DFT results

crystal  system  functional  remark  reactant Ead (negative for exothermic adsorption) [eV]  reaction energy from separated reactants to separated products [eV]  ΔE (separated reactants → adsorbed products, before desorption) [eV]  energy change on desorption of the product molecule (adsorbed → gas) [eV]
α-cristobalite SiO₂(101) with 2.4 OSiMe3 and 2.4 OH per nm²  reaction O-H* + WF6 → O-WF5* + HF (first ligand exchange), 1.63 nm² cell  HSE06-D3(BJ)//r2SCAN+rVV10 with a ωB97M-V cluster correction  not checked against measurements  -0.36  0.00  -0.42  0.41